r2SCAN+rVV10 gives perovskite SrZrO3 with 1 Ga and 1 Ta both substituting for Zr per 8 formula units (most stable of the configurations tested, unstressed P-1 structure) (remark: not checked against measurements) an average distance from Ga to its bonded neighbors of 2.018 Å, a minimum first-shell bond length R_min of Ga of 1.986 Å, an effective coordination number of Ga of 5.8, a maximum Ga displacement from the ideal position of 0.00 Å and a maximum O displacement from the ideal position of 0.53 Å.